Crystal  Case  Theory  Remark  Cl 2p3/2 binding energy (referenced to the vacuum level of the adsorbate-free surface, calibrated to one measured line) [eV]
α-cristobalite SiO2(101) with 4.9 single silanols per nm²  Cl atom (in Cl2HSi; bonded to Si; one of 2 alike) of the adsorbed product of the step O-H* + SiHCl3 → O-SiHCl2* + HCl, coverage 0.61 per nm²  PBEsol ΔSCF on r²SCAN+rVV10 geometries  its lab check passed, but had no case like this; the product may have lower forms  206.42